DFT results

When HeCa3Al2O6 [No. 139] is calculated with r2SCAN, the formation energy is -2.9 eV/atom.